Computed values

Task: estimate the DFT-r2SCAN result for GaAl2As2Sb [I-4m2].
Answer: minimum optical phonon frequency ω_min at the Γ point (imaginary modes negative) 68.45 cm⁻¹, mean κ_lat (T = 300 K) 36.80 W/m·K, κL perpendicular to c at 300 K 39.95 W/m·K and average lattice thermal conductivity of the isotopically pure crystal at 300 K 37.55 W/m·K

Task: estimate the MACE-MPA-0 (machine-learned potential) result for PtNi3Si2 [P4mm].
Answer: minimum optical phonon frequency ω_min at the Γ point (imaginary modes negative) 86.96 cm⁻¹

Q: What does DFT-PBEsol give for barium magnesium oxide (BaMgO2) [P4/nmm] (P = 8 GPa)?
A: The minimum optical phonon frequency ω_min at the Γ point (imaginary modes negative) is 90.23 cm⁻¹.

Task: estimate the DFT-PBEsol result for lead mercury sulfide (Pb4HgS5) [R-3m].
Answer: minimum optical phonon frequency ω_min at the Γ point (imaginary modes negative) 32.21 cm⁻¹

Task: estimate the DFT-PBEsol result for cesium cadmium yttrium fluoride (CsCdYF6) [P312].
Answer: minimum optical phonon frequency ω_min at the Γ point (imaginary modes negative) 55.15 cm⁻¹, ⟨ε∞⟩ 2.087, orientationally averaged refractive index in the long-wavelength limit 1.445 and Δn (ne − no) -0.053

Task: estimate the DFT-PBEsol result for Ga5PAs3Sb [Imm2].
Answer: minimum optical phonon frequency ω_min at the Γ point (imaginary modes negative) 48.94 cm⁻¹, mean κ_lat (T = 300 K) 18.75 W/m·K and average lattice thermal conductivity of the isotopically pure crystal at 300 K 19.05 W/m·K

Task: estimate the DFT-HSE06 result for intermetallic HfZr3Pd2 [P4mm] (P = 2 GPa).
Answer: minimum optical phonon frequency ω_min at the Γ point (imaginary modes negative) 67.56 cm⁻¹

Q: What does DFT-r2SCAN give for InGaAsSb [Pmn21]?
A: The minimum optical phonon frequency ω_min at the Γ point (imaginary modes negative) is 37.94 cm⁻¹, the mean κ_lat (T = 300 K) is 10.03 W/m·K and the average lattice thermal conductivity of the isotopically pure crystal at 300 K is 10.10 W/m·K.

Q: What does DFT-PBEsol give for CaCo2Ge2 [I4/mmm] (on the lattice of BaCo2Ge2)?
A: The minimum optical phonon frequency ω_min at the Γ point (imaginary modes negative) is 90.87 cm⁻¹.

Task: estimate the DFT-r2SCAN result for yttrium niobate (YNbO4) [I41/amd] (same cell size and shape as YVO4).
Answer: minimum optical phonon frequency ω_min at the Γ point (imaginary modes negative) -90.69 cm⁻¹, ⟨ε∞⟩ 3.885, orientationally averaged refractive index in the long-wavelength limit 1.971 and Δn (ne − no) 0.133

Q: What does DFT-HSE06 give for SrPbLaTaO6 [Cm] (same cell size and shape as BaSrLaTaO6)?
A: The minimum optical phonon frequency ω_min at the Γ point (imaginary modes negative) is -37.08 cm⁻¹.

Q: What does HSE06+D3(BJ) give for Nb2CP2 [C2/m]?
A: The minimum optical phonon frequency ω_min at the Γ point (imaginary modes negative) is 140.3 cm⁻¹.